Within transition-state theory on optB88-vdW//r2SCAN+rVV10, the reaction O-H* + Hf(OtBu)4 → O-Hf(OtBu)3* + tBuOH (Hf(OtBu)4 = tetrakis(tert-butoxo)hafnium) on OH-terminated amorphous HfO<sub>2</sub> (6.7 OH nm⁻²) (2.39 nm² surface unit cell, gas-phase pressure of 10 Pa) (remark: not checked against measurements; includes a surface proton's move; one patch of a glass that a learned potential made) is found to have an Arrhenius activation energy for desorption of the gaseous product at 250 °C of 0.76 eV and a common logarithm of k<sub>des</sub> in s⁻¹ for the volatile product at 250 °C of 11.8.

The reaction N-H* + ZrCl4 → N-ZrCl3* + HCl on amorphous Si<sub>3</sub>N<sub>4</sub> with 4.3 NH<sub>2</sub> and 4.3 NH per 100 Å² of surface (1.16 nm² surface unit cell, gas-phase pressure of 10 Pa) was studied in transition-state theory on optB88-vdW//r2SCAN+rVV10 (remark: not checked against measurements; its edge-sharing tetrahedra may be unusually reactive; one patch of a glass that a learned potential made; the slab has a lower form; with estimated vibrations), where its Arrhenius activation energy for desorption of the gaseous product at 250 °C equals 0.41 eV and its common logarithm of k<sub>des</sub> in s⁻¹ for the volatile product at 250 °C equals 11.3.

The reaction Ru(tmm)(CO)3 → Ru(tmm)(CO)2* + CO (Ru(tmm)(CO)3 = tricarbonyl(trimethylenemethane)ruthenium) on TiN(111), with a full layer of O in the places of the next N, and H on one O in three (0.93 nm² cell, gas at 10 Pa) was studied in transition-state theory on r2SCAN+rVV10 (remark: not checked against measurements; with estimated vibrations), where its Arrhenius activation energy for desorption of the gaseous product at 250 °C equals 0.23 eV, its log10 of the frequency factor for desorption of the gaseous product in s⁻¹ at 250 °C equals 13.8 and its common logarithm of k<sub>des</sub> in s⁻¹ for the volatile product at 250 °C equals 11.5.

The reaction O-H* + HfCp(OMe)3 → O-Hf(C5H5)(OMe)2* + MeOH (HfCp(OMe)3 = (cyclopentadienyl)trimethoxohafnium) on wurtzite CoO(0001) with 5.7 bridging OH per nm² (a model of native cobalt oxide) (1.40 nm² surface unit cell, gas-phase pressure of 10 Pa) was studied in transition-state theory on HSE06-D3(BJ)//r2SCAN+rVV10 (remark: not checked against measurements), where its Arrhenius activation energy for desorption of the gaseous product at 250 °C equals 0.50 eV and its common logarithm of k<sub>des</sub> in s⁻¹ for the volatile product at 250 °C equals 12.2.

The reaction O-H* + Hf(OtBu)4 → O-Hf(OtBu)3* + tBuOH (Hf(OtBu)4 = tetrakis(tert-butoxo)hafnium) on amorphous Ta2O5 with 4.7 OH per nm² (1.27 nm² cell, gas at 10 Pa) was studied in transition-state theory on ωB97M-V//r2SCAN+rVV10 (remark: not checked against measurements; one patch of a glass that a learned potential made; the slab has a lower form), where its Arrhenius activation energy for desorption of the gaseous product at 250 °C equals 1.00 eV and its common logarithm of k<sub>des</sub> in s⁻¹ for the volatile product at 250 °C equals 9.5.

The reaction O-H* + Ru(EtCp)2 → O-Ru(EtCp)* + EtCpH (Ru(EtCp)2 = bis(ethylcyclopentadienyl)ruthenium) at a full inhibitor layer of benzotriazole (bound by benzotriazole + OH* → C6H4N3* + H2O; 2.1 per nm²) on OH-terminated amorphous SiO<sub>2</sub> (4.1 OH nm⁻²) (1.45 nm² surface unit cell, gas-phase pressure of 10 Pa) was studied in transition-state theory on optB88-vdW//r2SCAN+rVV10 (remark: not checked against measurements; one patch of a glass that a learned potential made; the separated products may be too high; the slab has a lower form; with estimated vibrations), where its Arrhenius activation energy for desorption of the gaseous product at 250 °C equals 1.14 eV and its common logarithm of k<sub>des</sub> in s⁻¹ for the volatile product at 250 °C equals 6.8.

The reaction CH3S* + H* → MeSH at a full inhibitor layer of methanethiol (bound by MeSH + OH* → CH3S* + H2O; 4.5 per nm²) on OH-terminated amorphous Al<sub>2</sub>O<sub>3</sub> (7.2 OH nm⁻²) (lateral cell area: 1.11 nm²) was studied in transition-state theory on HSE06-D3(BJ)//r2SCAN+rVV10 (remark: r2SCAN+rVV10 missed its lab check on layers' densities and losses; one patch of a glass that a learned potential made; the slab has a lower form; with estimated vibrations), where its Arrhenius activation energy for desorption of the gaseous product at 250 °C equals 1.02 eV and its common logarithm of k<sub>des</sub> in s⁻¹ for the volatile product at 250 °C equals 7.1.

Within transition-state theory on ωB97M-V//r2SCAN+rVV10, the reaction O-H* + HfCl4 → O-HfCl3* + HCl on amorphous Si<sub>2</sub>N<sub>2</sub>O functionalized with NH<sub>2</sub> at 1.7/nm², OH at 3.4/nm² and NH at 3.4/nm² (1.18 nm² surface unit cell, gas-phase pressure of 10 Pa) (remark: not checked against measurements; its edge-sharing tetrahedra may be unusually reactive; one patch of a glass that a learned potential made; the adsorbed by-product has given its proton to another atom; the slab has a lower form) is found to have an Arrhenius activation energy for desorption of the gaseous product at 250 °C of 0.50 eV and a common logarithm of k<sub>des</sub> in s⁻¹ for the volatile product at 250 °C of 11.3.

Within transition-state theory on r2SCAN+rVV10, the reaction Mo(MeCp)(CO)2(NO) → Mo(MeCp)(CO)(NO)* + CO (Mo(MeCp)(CO)2(NO) = dicarbonyl(methylcyclopentadienyl)(nitrosyl)molybdenum) on AlN(0001) surface terminated by NH<sub>2</sub> on three quarters of the top Al and by NH<sub>3</sub> on the remaining quarter (1.00 nm² surface unit cell, gas-phase pressure of 10 Pa) (remark: not checked against measurements; the polar slab has an unscreened field) is found to have an Arrhenius activation energy for desorption of the gaseous product at 250 °C of 0.10 eV, a log10 of the frequency factor for desorption of the gaseous product in s⁻¹ at 250 °C of 13.6 and a common logarithm of k<sub>des</sub> in s⁻¹ for the volatile product at 250 °C of 12.6.

The reaction [C4H10O3P]H* + Ru(EtCp)2 → [C4H10O3P]Ru(EtCp)* + EtCpH (Ru(EtCp)2 = bis(ethylcyclopentadienyl)ruthenium) at a full inhibitor layer of butylphosphonic acid (bound by BuPO3H2 + OH* → PC4H10O3* + H2O; 4.5 per nm²), less one molecule per cell, on hydroxylated monoclinic ZrO2(-111), with 4.5 bridging OH per nm² (1.33 nm² cell, gas at 10 Pa) was studied in transition-state theory on optB88-vdW//r2SCAN+rVV10 (remark: not checked against measurements; the reference layer relaxed to a lower form; with estimated vibrations), where its Arrhenius activation energy for desorption of the gaseous product at 250 °C equals 1.21 eV and its common logarithm of k<sub>des</sub> in s⁻¹ for the volatile product at 250 °C equals 4.6.

Within transition-state theory on rev-vdW-DF2//r2SCAN+rVV10, the reaction C4H10N* + H2 → BuNH2 + H* at a full inhibitor layer of butylamine (bound by BuNH2 → C4H10N* + ½ H2; 6.1 per nm²) on Cu(111) (clean surface) (1.48 nm² surface unit cell, gas-phase pressure of 10 Pa) (remark: r2SCAN+rVV10 missed its lab check on layers' densities and losses; with estimated vibrations) is found to have an Arrhenius activation energy for desorption of the gaseous product at 250 °C of 0.68 eV and a common logarithm of k<sub>des</sub> in s⁻¹ for the volatile product at 250 °C of 11.8.

Within transition-state theory on r2SCAN+rVV10, the reaction O-H* + Ru(EtCp)2 → O-Ru(EtCp)* + EtCpH (Ru(EtCp)2 = bis(ethylcyclopentadienyl)ruthenium) at a full inhibitor layer of bis(dimethylamino)dimethylsilane (bound by SiMe2(NMe2)2 + H* → SiC4H12N* + C2H7N; 2.0 per nm²) on OH-terminated amorphous TiO<sub>2</sub> (4.1 OH nm⁻²) (1.46 nm² surface unit cell, gas-phase pressure of 10 Pa) (remark: not checked against measurements; one patch of a glass that a learned potential made; with estimated vibrations) is found to have an Arrhenius activation energy for desorption of the gaseous product at 250 °C of 0.86 eV, a log10 of the frequency factor for desorption of the gaseous product in s⁻¹ at 250 °C of 18.3 and a common logarithm of k<sub>des</sub> in s⁻¹ for the volatile product at 250 °C of 10.0.

Within transition-state theory on r2SCAN+rVV10, the reaction Ru(tmm)(CO)3 → Ru(tmm)(CO)2* + CO (Ru(tmm)(CO)3 = tricarbonyl(trimethylenemethane)ruthenium) on OH-terminated amorphous InGaZnO<sub>4</sub> (6.9 OH nm⁻²) (1.16 nm² surface unit cell, gas-phase pressure of 10 Pa) (remark: not checked against measurements; one patch of a glass that a learned potential made; the slab has a lower form; with estimated vibrations) is found to have an Arrhenius activation energy for desorption of the gaseous product at 250 °C of 0.18 eV, a log10 of the frequency factor for desorption of the gaseous product in s⁻¹ at 250 °C of 14.0 and a common logarithm of k<sub>des</sub> in s⁻¹ for the volatile product at 250 °C of 12.2.

Within transition-state theory on HSE06-D3(BJ)//r2SCAN+rVV10, the reaction O-H* + MoCp2H2 → O-MoH2(C5H5)* + CpH (MoCp2H2 = bis(cyclopentadienyl)dihydridomolybdenum) on a-WO<sub>3</sub> with 4.1 OH/nm² (W native oxide model) (1.46 nm² surface unit cell, gas-phase pressure of 10 Pa) (remark: not checked against measurements; one patch of a glass that a learned potential made) is found to have an Arrhenius activation energy for desorption of the gaseous product at 250 °C of 1.22 eV and a common logarithm of k<sub>des</sub> in s⁻¹ for the volatile product at 250 °C of 7.2.

Within transition-state theory on HSE06-D3(BJ)//r2SCAN+rVV10, the reaction O-H* + Hf(NMe2)4 → O-Hf(NMe2)3* + HNMe2 (Hf(NMe2)4 = tetrakis(dimethylamido)hafnium) at a full inhibitor layer of acetic acid (bound by AcOH + OH* → C2H3O2* + H2O; 4.1 per nm²), less one molecule per cell, on Mo native oxide, modeled as a-MoO<sub>3</sub> with 4.1 OH/nm² (1.46 nm² surface unit cell, gas-phase pressure of 10 Pa) (remark: not checked against measurements; a structure isn't fully relaxed; its electronic state is in doubt; one patch of a glass that a learned potential made; the reference layer relaxed to a lower form; with estimated vibrations) is found to have an Arrhenius activation energy for desorption of the gaseous product at 250 °C of 0.65 eV and a common logarithm of k<sub>des</sub> in s⁻¹ for the volatile product at 250 °C of 12.5.

Within transition-state theory on r2SCAN+rVV10, the reaction Ru(chd)(CO)3 → Ru(chd)(CO)2* + CO (Ru(chd)(CO)3 = tricarbonyl(1,3-cyclohexadiene)ruthenium) on Cu<sub>2</sub>O(100) with 5.6 bridging OH/nm² (model of native copper oxide) (1.43 nm² surface unit cell, gas-phase pressure of 10 Pa) (remark: not checked against measurements) is found to have an Arrhenius activation energy for desorption of the gaseous product at 250 °C of 0.79 eV, a log10 of the frequency factor for desorption of the gaseous product in s⁻¹ at 250 °C of 16.3 and a common logarithm of k<sub>des</sub> in s⁻¹ for the volatile product at 250 °C of 8.7.